r2SCAN predicts that Ta substituting for Sc in Sc2SbSe (space group R-3m) (1 in 14) has a lattice constant a of 3.990 Å, a lattice constant c of 19.65 Å, a mean distance from the doped site to its 6 nearest neighbours of 2.802 Å and a change in volume per atom of -1.223 %.

PBEsol gives Sb substituting for Te (site 2 of 3) in Zn4STe3 (space group R3m) (1 in 12) (remark: doubtful: the moment doesn't fit the electron count, so bands are partly filled on this k-mesh) a net spin moment of the cell of 0.555 μB and a largest spin moment on one atom of 0.103 μB.

r2SCAN gives Pt substituting for Ru (site 1 of 2) in Ru3Rh2CoAl6 (space group C2/m) (1 in 6) a substitution energy of -1.1 eV.

PBEsol gives CdHg2Se3 (space group Cmc21) a transverse speed of sound in a polycrystal of 1.393 km/s and an elastic Debye temperature of 152.7 K.

HISS predicts that Ag2Al6As3PTe4 (space group Fmm2) has a hole mass (harmonic mean over directions) of 0.638 m_e.

r2SCAN+SOC gives a (11-20) slab of La2GaAl2Ge (space group P-6m2) (8.6 Å thin film) a work function of 3.8 eV.

r2SCAN gives a neutral native Ba interstitial (Ba_i) in Ba2CaAu (space group R3m) (supercell of 28 atoms) (remark: doubtful: the cell, or its vacuum, may be too small for this result) a density of states within about 0.4 eV of the Fermi level of 1.110 states/eV per atom.

HSE06 predicts that a (001) slab of CdGeO3 (space group C2/c) (5.3 Å thin film) has a theoretical smallest direct gap of 2.963 eV.